Compound  Space group  Method  Remark  Hole effective mass m_h* harmonically averaged over directions [mₑ]
ordered Ge0.4Si0.6  #160  GFN1-xTB (tight binding)  -  0.200
rutile MnF2  -  LDA  doubtful  6.239